DFT results

When the product complex of the gas-phase ligand exchange WCl5 + GeH4 → WHCl4 + GeH3Cl (doublet) is calculated with ωB97M-V//ωB97X-D3(BJ) (remark: not checked against measurements; strong spin-orbit coupling is left out), the enthalpy at 298 K relative to the separated reactants is -12.1 kJ/mol.
We ran HSE06 hybrid DFT on substitutional Ca (CaC) in carbon (C) (Fd-3m) (charge-neutral) (remark: rough, as its electronic state depends on the k-points) and found that its on-site force constant of Ca (softest direction) is 20.9 eV/Å², its on-site force constant of Ca (intermediate direction) is 32.4 eV/Å² and its on-site force constant of Ca (stiffest direction) is 64.9 eV/Å².
When an ordered monolayer of the carboxylic acid C7HF5O2 (R-COOH → RCOO* + ½ H2, R = pentafluorophenyl) on clean RuAl(110) (molecules packed at 3.99 per nm², 2 to a cell) is calculated with rev-vdW-DF2 (remark: this kind of calculation missed its lab check; r2SCAN+rVV10's magnetism here may be an artefact; such changes were mostly too negative), the change in work function on coating is 0.16 eV.
When a Zn atom (bonded to 4 O at 1.96 to 2.04 Å) in a-In-Zn-O (cation ratio In:Zn = 1:3) (no defects, quench #7) is calculated with HSE06 on r2SCAN geometries (remark: such values missed their lab check; a learned potential made the glass), the quadrupole coupling C_Q of ⁶⁷Zn is 15.0 MHz.
When the 10-cation-layer free-standing (110) slab of NaCl-type AlN (Fm-3m) (double-sided adsorption, 5 H2O per side per (2×2) cell of 46 Å²) is calculated with r2SCAN+rVV10 (remark: not checked against measurements), the surface stress along the cell's 5.70 Å edge (positive if tensile) is -1.90 N/m, the surface stress perpendicular to the cell's 5.70 Å edge (positive if tensile) is 3.27 N/m and the magnitude of the shear surface stress along the cell's 5.70 Å edge is 0.01 N/m.
When an O atom (bonded to 2 In and 2 Zn at 2.03 to 2.20 Å) in a-In-Zn-O (cation ratio In:Zn = 1:1) (no defects, quench #7) is calculated with HSE06 on r2SCAN geometries (remark: such values missed their lab check; a learned potential made the glass), the quadrupole coupling C_Q of ¹⁷O is -2.85 MHz.
When the elementary step Ti(CH3)2* → Ti(CH3)* + CH3* over the Si termination of C49-TiSi2(021) indexed with a < c < b is calculated with harmonic transition-state theory on RPBE//rev-vdW-DF2, the log10 of the backward rate constant in s⁻¹ (300 °C, per site at unit coverages) is 7.7.
We ran DD-r2SCAN on the B-Ga pair (BC–GaSi) in 4H-silicon carbide (P6_3mc) (energetically preferred configuration in each charge state) (remark: not checked against measurements) and found that its lowest principal value of the elastic dipole (positive if it expands the crystal) (charge 0) is 3.7 eV, its middle principal value of the elastic dipole (positive if it expands the crystal) (charge 0) is 17.2 eV and its highest principal value of the elastic dipole (positive if it expands the crystal) (charge 0) is 18.3 eV.
We ran ωB97M-V//ωB97X-D3(BJ) on the gas-phase ligand exchange MoO2(acac)2 + SiH3N(CH3)2 → MoO2(N(CH3)2)(acac) + SiH3OC(CH3)(CHC(CH3)(O)) (acac: acetylacetonate) (remark: not checked against measurements) and found that its transition-state enthalpy at 298 K (relative to the separated reactants, singlet path, step 2 of 2) is 19.3 kJ/mol.
We ran HSE06 on r2SCAN geometries on an O atom (bonded to 2 Ga and 1 Zn at 1.79 to 2.12 Å) in a-Ga-Zn-O (cation ratio Ga:Zn = 1:5) (no defects, quench #5) (remark: such values missed their lab check; a learned potential made the glass) and found that its quadrupole coupling C_Q of ¹⁷O is 5.41 MHz.
We ran RPBE ΔSCF on r2SCAN+rVV10 geometries on a surface Ta atom (bonded to 10 Ta, and to 2 Cl of the adsorbate; 0.1 Å above the adsorbate-free surface's top heavy atom) beside reacted Si2Cl6 (split into ClSi (on Ta), 5 × Cl (on Ta) and Si (on Ta)) on bare Ta(110) surface (areal coverage of 0.81 per square nanometer) (remark: its lab check passed, but had no case like this; other products may be lower) and found that its core-level Ta 4f7/2 binding energy (from the Fermi level, calibrated to one measured line) is 22.16 eV and its core-level Ta 4f7/2 binding-energy shift (relative to the substrate's own line) is 0.59 eV.
We ran r2SCAN+rVV10//rev-vdW-DF2 on RhO(chd)* → Rh(chd)* + O* on the Rh(100) surface (chd: 1,3-cyclohexadiene) (remark: this method puts whole depositions too far uphill) and found that its reaction energy (each species adsorbed separately) is -0.09 eV.